Computed values

SiHOH* → SiOH* + H* on Ru(0001) was studied in r²SCAN+rVV10//rev-vdW-DF2 (remark: not checked against measurements; a bond is so stretched that an adsorbate may be little more than its pieces), where its surface reaction energy ΔE, each adsorbate in its own cell equals -0.15 eV. Within ωB97M-V//ωB97X-D3(BJ), the C₆H₅NH₂···Si(OCH₃)(OSiH₃)₃ reactant complex on the gas-phase pathway to CH₃OH + Si(OSiH₃)₃(NHC₆H₅) (singlet; second reactant: a molecular model of a methoxy group; surface modeled: silica) (remark: not checked against measurements) is found to have a relative enthalpy at 298 K (vs. separated reactants) of -31.4 kJ mol⁻¹.